crystal	symmetry	system	theory	calculated lowest direct bandgap [eV]
trigonal PdCsO6Br	P312	+2.25% biaxial strain parallel to (11-20)	PBEsol	1.278
PbZn2O3	Immm	-	HSE06	2.911